First-principles data

- Gd2IrO6 [P212121]: r²SCAN single-crystal elastic constant C44 52.9 GPa, single-crystal elastic constant C55 61.4 GPa, single-crystal elastic constant C66 69.7 GPa
- LaSc2Mg9 [R-3m]: r²SCAN 5d orbital population per La atom (occupied states) 3.0, centre of gravity of the occupied La 5d states with respect to the Fermi energy -1.30 eV, 4f orbital population per La atom (occupied states) 0.1, centre of gravity of the occupied La 4f states with respect to the Fermi energy -0.79 eV, 3d orbital population per Sc atom (occupied states) 1.9, centre of gravity of the occupied Sc 3d states with respect to the Fermi energy -0.78 eV